DFT results

Formula, Case, Method, Remark, Result
hydrolysis of the W–O bond in the WO₃ cluster model WO₂(OH)-OWO₂OH by H2O in aqueous solution, "no further explicit waters, etchant at 1 mol/L, hydrolysis", LC-ωPBE-D3(BJ)/SMD//B3LYP-D4, "this method missed its lab check; the change with temperature is unreliable; the metal has fewer neighbors than in many solids, so may react far more easily than its film; the metal may hold too few waters; ωB97M-V's barriers on metals are below measured ones; forms with a further bridge, which can be much lower, were left out", log10 of the reaction rate per bond in 1/s from the Eyring equation for pure water at 80 °C 7.9; log10 of the reaction rate per bond in 1/s from the Eyring equation for pure water at 160 °C 7.8
the aqueous cleavage of the Si-N bond of Si(NH2)(OH)2-N(SiH3)2 (a cluster model of silicon nitride) by HO2⁻ (keeping its O-O bond), "3 further explicit waters, etchant at 1 mol/L, associative path", PBE0-D3(BJ)/SMD//B3LYP-D4, this method missed its lab check; the change with temperature is unreliable; ωB97M-V's Si-N barriers are far below those from measured etch rates, base-10 logarithm of the per-bond Eyring rate in s⁻¹ at 80 °C and an etchant concentration of 1 mol L⁻¹ 2.7